Simulation summary

Pt5Al [P4/mmm], neutral Pt vacancy (site 2 of 3), 54-atom cell, Al-rich
functional: hybrid DFT (HSE06)
remark: doubtful: it includes the strain energy of another functional's geometry
formation enthalpy: 0.94 eV